Simulation summary

HSE06 gives In2Al6SnSb7 [Imm2] (middle pair) a calculated energy of the lowest unoccupied state relative to the highest occupied state of 0.000 eV.
PBEsol gives Ag1 Br2 I1 [No. 12] a Hill shear modulus of 6.20 GPa, a VRH Young's modulus of 17.09 GPa, a ν_H of 0.378, a polycrystalline longitudinal elastic wave velocity v_l of 2.403 km/s and a v_t (polycrystal) of 1.064 km/s.
r2SCAN+SOC gives the (100) surface of SrZn2Ge2 [P4/nmm] (6.5 Å film) (remark: doubtful) a density of electronic states g(E) within roughly 0.2 eV on either side of the Fermi level of 0.415 states/eV per atom.
HSE06 gives Al4 Cu1 In1 O8 [No. 216] (remark: doubtful) a calculated largest gap near E_F of 1.626 eV.